Compound & Case & Method & Sn–O(ligand carboxyl) bond distance (mean) [Å] & Number of hydrogen bonds accepted from the solute by outer-shell water molecules & Hydrogen-bond number N$_{HB}$ (donor: outer waters, acceptor: solute) \\
\hline
aqueous [Sn(C3H2O4)2]²⁻ & seesaw, singlet, ligand bound by 4 carboxyl O; ligand, in any protonation state: malonate & B3LYP-D4/C-PCM with 12 explicit outer waters & 2.279 & 0.00 & 8 \\